compound	system	method	remark	energy referenced to the polar Pca21 film [meV per formula unit]
Hf0.5Zr0.5O2 with the monoclinic P21/c structure and 6.25% cationic substitution by Ce	coherent with the (001) plane of the polar phase at -1% biaxial strain, in its own most stable orientation, one SQS supercell (Hf15Zr15Ce2O64)	r2SCAN+rVV10	not checked against measurements	-15.9
Ce-doped orthorhombic Pbcn HfO2 with 6.25% of cation sites doped	coherent with the (001) plane of the polar phase at +2% biaxial strain, in its own most stable orientation, one SQS supercell (Hf30Ce2O64)	r²SCAN	not checked against measurements	80.1
polar orthorhombic (Pca21) HfO2 with Mg on 3.12% of the cation sites and compensating vacancies on 1.56% of the O sites	clamped to the polar phase's (111) plane at -1% biaxial strain, in its own lowest orientation, one quasi-random Hf31MgO63 cell	LDA	not checked against measurements	0.0
Mg:Hf0.5Zr0.5O2 in the antipolar Pbca phase, 3.12 cation% Mg, with compensating V_O on 1.56% of O sites	coherent with the (111) plane of the polar phase at +3% biaxial strain, in its own most stable orientation, one SQS supercell (Zr16Hf15MgO63)	PBEsol	not checked against measurements	6.8
tetragonal (P42/nmc) HfO2 with Si on 6.25% of the cation sites	clamped to the polar phase's (001) plane at -2% biaxial strain, in its own lowest orientation, one quasi-random Hf30Si2O64 cell	r²SCAN	the same calculation in r2SCAN+rVV10 missed its lab check; the tetragonal cell is distorted, and is tetragonal only on average	-26.7
polar orthorhombic (Pca21) Hf0.5Zr0.5O2 with Y on 6.25% of the cation sites and compensating vacancies on 1.56% of the O sites	clamped to the polar phase's (001) plane at +1% biaxial strain, in its own lowest orientation, one quasi-random Hf15Zr15Y2O63 cell	r2SCAN+rVV10	not checked against measurements	-5.5
t-Hf0.5Zr0.5O2:Ga (P42/nmc) with 6.25% Ga on the cation sublattice and 1.56% charge-compensating V_O on the O sublattice	coherent with the (111) plane of the polar phase at 0% biaxial strain, in its own most stable orientation, one SQS supercell (Hf15Zr15Ga2O63)	HSE06 on r2SCAN+rVV10 geometries	the same calculation in r2SCAN+rVV10 missed its lab check; the tetragonal cell is distorted, and is tetragonal only on average	15.6
Sr-doped monoclinic ZrO2 (P21/c) with Sr on 3.12% of cation sites and charge-compensating vacancies on 1.56% of O sites	coherent with the (001) plane of the polar phase at +2% biaxial strain, in its own most stable orientation, one SQS supercell (Zr31SrO63)	LDA	not checked against measurements	-56.5
o-Hf0.5Zr0.5O2 (Pca2₁, polar)	coherent with the (001) plane of the polar phase at +1% biaxial strain, in its own most stable orientation, one SQS supercell (Hf16Zr16O64)	r²SCAN	not checked against measurements	-4.7
Ge-doped polar orthorhombic ZrO2 (Pca2₁) with Ge on 6.25% of cation sites	coherent with the (001) plane of the polar phase at -1% biaxial strain, in its own most stable orientation, one SQS supercell (Zr30Ge2O64)	PBEsol	not checked against measurements	0.0
tetragonal (P42/nmc) Hf0.5Zr0.5O2 with Ge on 6.25% of the cation sites	clamped to the polar phase's (001) plane at -2% biaxial strain, in its own lowest orientation, one quasi-random Hf15Zr15Ge2O64 cell	LDA	the same calculation in r2SCAN+rVV10 missed its lab check	-13.1
polar orthorhombic (Pca21) ZrO2 with Y on 6.25% of the cation sites and compensating vacancies on 1.56% of the O sites	coherent with the (001) plane of the polar phase at 0% biaxial strain, in its own most stable orientation, one SQS supercell (Zr30Y2O63)	PBEsol	not checked against measurements	0.0
ZrO2 in the tetragonal P42/nmc phase with 6.25% silicon substitution on the cation sublattice	coherent with the (111) plane of the polar phase at -1% biaxial strain, in its own most stable orientation, one SQS supercell (Zr30Si2O64)	PBEsol	the same calculation in r2SCAN+rVV10 missed its lab check	-41.3
Hf0.5Zr0.5O2 in the tetragonal P42/nmc phase with 6.25% titanium substitution on the cation sublattice	coherent with the (111) plane of the polar phase at +3% biaxial strain, in its own most stable orientation, one SQS supercell (Hf15Zr15Ti2O64)	r2SCAN+rVV10	this method missed its lab check; the tetragonal cell is distorted, and is tetragonal only on average	-3.3
antipolar orthorhombic (Pbca) ZrO2 with Al on 6.25% of the cation sites and compensating vacancies on 1.56% of the O sites	clamped to the polar phase's (111) plane at +2% biaxial strain, in its own lowest orientation, one quasi-random Zr30Al2O63 cell	HSE06 on r2SCAN+rVV10 geometries	not checked against measurements; the polar phase is strongly distorted	46.0
tetragonal (P42/nmc) Hf0.5Zr0.5O2 with Al on 6.25% of the cation sites and compensating vacancies on 1.56% of the O sites	clamped to the polar phase's (001) plane at -3% biaxial strain, in its own lowest orientation, one quasi-random Hf15Zr15Al2O63 cell	HSE06 on r2SCAN+rVV10 geometries	the same calculation in r2SCAN+rVV10 missed its lab check; the tetragonal cell is distorted, and is tetragonal only on average	-27.1
tetragonal (P42/nmc) ZrO2	clamped to the polar phase's (001) plane at 0% biaxial strain, in its own lowest orientation	r2SCAN+rVV10	this method missed its lab check	32.5
polar orthorhombic (Pca21) HfO2 with Sr on 3.12% of the cation sites and compensating vacancies on 1.56% of the O sites	clamped to the polar phase's (001) plane at 0% biaxial strain, in its own lowest orientation, one quasi-random Hf31SrO63 cell	HSE06 on r2SCAN+rVV10 geometries	not checked against measurements	0.0
non-ferroelectric orthorhombic HfO2 with Pbcn symmetry	epitaxially strained to the (001) plane of the polar phase at +2% biaxial strain, in its own lowest-energy orientation	r²SCAN	not checked against measurements	80.6
Al:HfO2 in the antipolar Pbca phase, 6.25 cation% Al, with compensating V_O on 1.56% of O sites	coherent with the (001) plane of the polar phase at +1% biaxial strain, in its own most stable orientation, one SQS supercell (Hf30Al2O63)	r²SCAN	not checked against measurements	7.6
orthorhombic antipolar Hf0.5Zr0.5O2 (space group No. 61, Pbca) containing silicon on 6.25% of its cation sites	coherent with the (001) plane of the polar phase at -2% biaxial strain, in its own most stable orientation, one SQS supercell (Hf15Zr15Si2O64)	r²SCAN	not checked against measurements	-0.3
Sc-doped monoclinic ZrO2 (P21/c) with Sc on 6.25% of cation sites and charge-compensating vacancies on 1.56% of O sites	coherent with the (001) plane of the polar phase at +3% biaxial strain, in its own most stable orientation, one SQS supercell (Zr30Sc2O63)	PBEsol	not checked against measurements	-113.3
Mg:ZrO2 in the antipolar Pbca phase, 3.12 cation% Mg, with compensating V_O on 1.56% of O sites	coherent with the (111) plane of the polar phase at +1% biaxial strain, in its own most stable orientation, one SQS supercell (Zr31MgO63)	LDA	not checked against measurements	-4.4
Ca-doped monoclinic Hf0.5Zr0.5O2 (P21/c) with Ca on 3.12% of cation sites and charge-compensating vacancies on 1.56% of O sites	coherent with the (001) plane of the polar phase at +2% biaxial strain, in its own most stable orientation, one SQS supercell (Zr16Hf15CaO63)	LDA	not checked against measurements	-68.9
polar orthorhombic (Pca21) ZrO2 with Ba on 3.12% of the cation sites and compensating vacancies on 1.56% of the O sites	clamped to the polar phase's (001) plane at -2% biaxial strain, in its own lowest orientation, one quasi-random Zr31BaO63 cell	LDA	not checked against measurements	-23.3
polar orthorhombic (Pca21) Hf0.5Zr0.5O2 with La on 6.25% of the cation sites and compensating vacancies on 1.56% of the O sites	coherent with the (111) plane of the polar phase at +1% biaxial strain, in its own most stable orientation, one SQS supercell (Hf15Zr15La2O63)	HSE06 on r2SCAN+rVV10 geometries	not checked against measurements	0.0
tetragonal P42/nmc ZrO2 with Y and Ta substituting 6.25% and 6.25% of the cations, respectively	coherent with the (001) plane of the polar phase at 0% biaxial strain, in its own most stable orientation, one SQS supercell (Zr28Y2Ta2O64)	r²SCAN	the same calculation in r2SCAN+rVV10 missed its lab check	22.3
antipolar orthorhombic (Pbca) HfO2 with Ba on 3.12% of the cation sites and compensating vacancies on 1.56% of the O sites	clamped to the polar phase's (111) plane at 0% biaxial strain, in its own lowest orientation, one quasi-random Hf31BaO63 cell	HSE06 on r2SCAN+rVV10 geometries	not checked against measurements	-16.9
Ce-doped polar orthorhombic ZrO2 (Pca2₁) with Ce on 6.25% of cation sites	coherent with the (001) plane of the polar phase at +1% biaxial strain, in its own most stable orientation, one SQS supercell (Zr30Ce2O64)	PBEsol	not checked against measurements	-3.9
polar orthorhombic (Pca21) ZrO2 with Gd on 6.25% of the cation sites and compensating vacancies on 1.56% of the O sites	coherent with the (001) plane of the polar phase at -2% biaxial strain, in its own most stable orientation, one SQS supercell (Zr30Gd2O63)	LDA	not checked against measurements	-23.8
ZrO2 with the monoclinic P21/c structure and 6.25% cationic substitution by Ti	coherent with the (111) plane of the polar phase at +1% biaxial strain, in its own most stable orientation, one SQS supercell (Zr30Ti2O64)	HSE06 on r2SCAN+rVV10 geometries	not checked against measurements	23.1
monoclinic (P21/c) HfO2 with Ca on 3.12% of the cation sites and compensating vacancies on 1.56% of the O sites	clamped to the polar phase's (111) plane at 0% biaxial strain, in its own lowest orientation, one quasi-random Hf31CaO63 cell	r2SCAN+rVV10	not checked against measurements; the monoclinic phase is strongly distorted	48.2